Computed values

At the r2SCAN+D3(BJ)-ATM level, ordered Si0.75Ge0.25O2 (P1) (remark: doubtful: it includes the strain energy of another functional's geometry) shows an energy of mixing from GeO2 and SiO2 in the C2 structure of 5.398 meV/atom.